reaction Ru(EtCp)(dmpd)* → Ru(CH3C(CH)CHC(CH2)CH3)(EtCp)* + H* on Ru(0001) precovered with 5.0 H per nm², 1.59 nm² cell, dmpd: 2,4-dimethylpentadienyl by optB88-vdW//rev-vdW-DF2 (remark: the same calculation in rev-vdW-DF2 missed its lab check on clean surfaces' barriers; the search may have missed a lower arrangement of the layer; any barrier to entering the layer is left out) -> energy of the transition state relative to the gas-phase reactant -0.83 eV
formation of cyclo[C(CH2CH3)CH2CH2CH2CH2]* and H* from cyclo[CH(CH2CH3)CH2CH2CH2CH2]* on the Mo(110) facet by RPBE//rev-vdW-DF2 -> energy of the transition state relative to the gas-phase reactant 1.61 eV